trigonal IrCo2Si6 (space group P-3m1) by GGA-PBEsol => atomic volume 13.4 Å^3/atom
VBiBr6, 2D slab, uniaxially strained by +3% along a shortest lattice vector, transverse dimensions unchanged by GGA-PBE => VBM depth below vacuum 5.84 eV
orthorhombic SnCu3Ag3Ge (space group Pmm2) by GGA-PBEsol => density of states within about 0.2 eV of the Fermi energy 0.258 states/eV per atom
trigonal SnSi2Ge3 (space group P3m1), under biaxial strain of +3% in the (0001) plane, other dimensions fixed by PET-OMAD-S (machine-learned potential) => strain-induced change in total energy 18.88 meV atom⁻¹, average in-plane stress (σxx + σyy)/2 (tensile > 0) 4.033 GPa